DFT results

Formula, Case, Method, Remark, "Vertical luminescence energy for conduction-band electron capture, initial defect charge -3 [eV]", Vertical photoionization energy for electron emission from charge state -4 [eV]
baddeleyite-type HfO2, "Os on the Hf site, N↑ − N↓ equivalent to 1 μB at q = -3 and 0 μB at q = -4, higher-lying local minimum at q = -3", r²SCAN, one charge is never the lowest (negative U); such energies were too low in their lab check, 0.26, 1.98